DFT results

HgGa4Sb4Te (R3m) | r²SCANh | formation energy -0.26 eV/atom